DFT-HSE06 gives Br3 H2 (#2) a calculated minimum direct energy gap of 3.50 eV.